Simulation summary

Task: estimate the LDA result for a two-dimensional (2D) nanosheet of rhombohedral FeCl2 in No. 166 (4 layers thick).
Answer: density of states within about 0.2 eV of the Fermi level 0.805 states/eV per atom, spin polarisation near the Fermi level -100 % and largest spin moment on one atom 3.607 μB

Task: estimate the r2SCAN result for AuCu3-type LuGa3.
Answer: density of states within about 0.2 eV of the Fermi level 0.364 states/eV per atom and mean Fermi velocity 8.305 10⁵ m/s

Q: What does PBE give for the orthorhombic Ca2ZnSn (010) surface in No. 38 (8.7-Å-thick slab)?
A: The density of states within about 0.2 eV of the Fermi level is 0.699 states/eV per atom.

Q: What does PBE+D3(BJ) give for the trigonal Au3In2Ga4 (10-10) surface in No. 164 (7.7-Å-thick slab)?
A: The density of states within about 0.2 eV of the Fermi level is 0.450 states/eV per atom.

Q: What does PBEsol give for the (001) surface of CuAl4 in I4/m (3.9 Å film)?
A: The density of states within about 0.2 eV of the Fermi level is 0.808 states/eV per atom.

Q: What does PBE give for the fluorite-type PtAl2 (110) surface (8.4-Å-thick slab) (remark: doubtful)?
A: The density of states within about 0.2 eV of the Fermi level is 0.446 states/eV per atom.

Q: What does BLYP give for the (11-20) surface of GeSiCSn in R3m (9.3 Å film)?
A: The density of states within about 0.2 eV of the Fermi level is 0.254 states/eV per atom.

Q: What does MS2 give for the (11-20) surface of ZrTaCN in R3m (8.0 Å film)?
A: The density of states within about 0.2 eV of the Fermi level is 0.370 states/eV per atom.

Task: estimate the revPBE+D3(BJ) result for rhombohedral AuBiAsBr in No. 160.
Answer: density of states within about 0.2 eV of the Fermi level 0.130 states/eV per atom

Q: What does r²SCAN+rVV10 give for the tetragonal SrPd2BiP (110) surface in No. 107 (6.6-Å-thick slab)?
A: The density of states within about 0.2 eV of the Fermi level is 0.374 states/eV per atom.

Q: What does PBEsol give for a (100)-cut slab of CrO2 (~9 Å thick, outermost O replaced by S)?
A: The density of states within about 0.2 eV of the Fermi level is 0.367 states/eV per atom, the spin polarisation near the Fermi level is 93.42 % and the largest spin moment on one atom is 2.432 μB.

Task: estimate the r2SCAN result for the rhombohedral VGe2Sb (11-20) surface in No. 160 (5.5-Å-thick slab).
Answer: density of states within about 0.2 eV of the Fermi level 0.484 states/eV per atom

Task: estimate the LDA (VWN) result for rock-salt HfN in No. 225.
Answer: density of states within about 0.2 eV of the Fermi level 0.305 states/eV per atom and mean Fermi velocity 10.91 10⁵ m/s

Q: What does PBE give for the (100) surface of rutile WO2 in P42/mnm (12.5 Å film)?
A: The density of states within about 0.2 eV of the Fermi level is 0.291 states/eV per atom.

Q: What does optB88-vdW give for TiNbN2 in I41/amd?
A: The density of states within about 0.2 eV of the Fermi level is 0.463 states/eV per atom.

Q: What does PBE give for the tetragonal Fe2CoO3 (001) surface in No. 139 (19.0-Å-thick slab)?
A: The density of states within about 0.2 eV of the Fermi level is 0.690 states/eV per atom, the spin polarisation near the Fermi level is -98.48 % and the largest spin moment on one atom is 3.692 μB.

Q: What does PBE give for a (010)-cut slab of ordered W0.5Mo0.5Si2 (thickness ≈ 8 Å, indexed as {001} in the underlying tetragonal cell, Ge substituted for the outermost Si) (remark: doubtful)?
A: The density of states within about 0.2 eV of the Fermi level is 0.582 states/eV per atom.

Q: What does PBE give for tetragonal ordered Ta0.5Nb0.5Ru in No. 123?
A: The density of states within about 0.2 eV of the Fermi level is 0.898 states/eV per atom, the shear modulus (Hill average) is 83.74 GPa, the Young's modulus (Hill average) is 224.5 GPa, the elastic constant C11 is 401.0 GPa, the elastic constant C12 is 135.4 GPa and the elastic constant C13 is 173.2 GPa.

Task: estimate the PBE+D4 result for the (001) surface of lautite (CuAsS) in Pnma (8.0 Å film).
Answer: density of states within about 0.2 eV of the Fermi level 0.529 states/eV per atom

Q: What does PBE give for the AuCu3-type LaPd3 (111) surface (4.8-Å-thick slab)?
A: The density of states within about 0.2 eV of the Fermi level is 0.324 states/eV per atom.

Task: estimate the LDA result for the tetragonal LaMnAs (100) surface in No. 129 (10.0-Å-thick slab).
Answer: density of states within about 0.2 eV of the Fermi level 0.994 states/eV per atom, spin polarisation near the Fermi level -21.71 % and largest spin moment on one atom 2.193 μB

Task: estimate the PBEsol result for the Heusler MnNi2Sb (110) surface (6.3-Å-thick slab).
Answer: density of states within about 0.2 eV of the Fermi level 0.711 states/eV per atom, spin polarisation near the Fermi level -15.40 % and largest spin moment on one atom 3.775 μB

Task: estimate the PBEsol result for the anti-NiAs-type NbN (10-10) surface (7.7-Å-thick slab).
Answer: density of states within about 0.2 eV of the Fermi level 0.468 states/eV per atom

Q: What does PBE give for the MoSi2-type Au2Al (001) surface (8.7-Å-thick slab)?
A: The density of states within about 0.2 eV of the Fermi level is 0.331 states/eV per atom.

Task: estimate the r2SCAN result for the orthorhombic Ti2NbCN2 (010) surface in No. 44 (8.6-Å-thick slab) (remark: doubtful).
Answer: density of states within about 0.2 eV of the Fermi level 0.442 states/eV per atom

Q: What does PBE give for the (010) surface of BaN2 in C2/c (4.4 Å film)?
A: The density of states within about 0.2 eV of the Fermi level is 0.558 states/eV per atom.

Q: What does PBEsol give for trigonal LiFeSSe in No. 156?
A: The density of states within about 0.2 eV of the Fermi level is 0.561 states/eV per atom and the mean Fermi velocity is 4.106 10⁵ m/s.

Q: What does PBE give for the CsCl-type MnV (110) surface (8.0-Å-thick slab) (remark: doubtful)?
A: The density of states within about 0.2 eV of the Fermi level is 1.041 states/eV per atom.

Task: estimate the LDA result for a sheet of As in Cmce (3 layers).
Answer: density of states within about 0.2 eV of the Fermi level 0.102 states/eV per atom

Task: estimate the LDA result for a sheet of TaS2 in R-3m (5 layers).
Answer: density of states within about 0.2 eV of the Fermi level 0.488 states/eV per atom

Task: estimate the PBEsol result for the orthorhombic ordered RhSi0.5Ge0.5 (010) surface in No. 26 (6.4-Å-thick slab).
Answer: density of states within about 0.2 eV of the Fermi level 0.405 states/eV per atom

Task: estimate the PBEsol result for the tetragonal KIn2Ga2 (100) surface in No. 139 (9.2-Å-thick slab) (remark: doubtful).
Answer: density of states within about 0.2 eV of the Fermi level 0.452 states/eV per atom